Calculated properties

| formula | symmetry | system | functional | remark | electron work function [eV] |
|---|---|---|---|---|---|
| Pt4NiAu | P4/mmm | (101) surface, 10.7 Å film | HSEsol | - | 5.15 |
| Hf3TaSe8 | - | neutral tantalum antisite on the hafnium site (site 2 of 2) in a sheet, 36-atom cell | PBEsol | - | 5.13 |
| Co2Pt2Ni3 (100) | C2/m | 12.0 Å film | HSE06 | doubtful: the cells may be in different spin or electronic states, so their differences needn't come from the stated change | 4.24 |
| Sc3RhGa3Si2 (10-10) | P-62m | 11.3 Å film | HSE06 | - | 3.52 |
| LaNiAs2 (100) | P4/nmm | 9.9 Å film | mBEEF | - | 3.87 |
| TaNbWRu (110) | F-43m | 9.0 Å film | TASK | - | 4.27 |
| Zr2TaFe | - | (110) film, about 9 Å thick, with Co for the outermost Fe | r2SCAN | - | 3.91 |
| ErMnO3 | Pnma | (001) surface, 5.2 Å film | PBEsol | - | 5.22 |
| CaZnIn4 | - | (110) film, about 13 Å thick (on the ordered crystal's own axes), with Li for the outermost Ca | HISS | - | 4.07 |
| CoPtNiAl (11-20) | R3m | 5.4 Å film | HSE06 | doubtful | 4.35 |
| In2Ga6Se7S | - | iodine incorporated on the selenium sublattice (site 1 of 7) in a sheet, 1 in 14 | PBEsol | doubtful | 4.31 |
| Zr4FeGa | P4/mcc | (110) surface, 9.1 Å film | N12 | - | 2.89 |
| U3Si (triuranium silicide) | I4/mcm | (101) surface, 9.7 Å film | PBEsol+SOC | - | 3.68 |
| FeIr2 (11-20) | P-3m1 | 6.7 Å film | MGGAC | - | 4.45 |
| CaIrSn (100) | P4/nmm | 4.4 Å film | TASK | - | 2.94 |
| CuIn6Sb2 (10-10) | P-62m | 20.4 Å film | BEEF-vdW | - | 4.27 |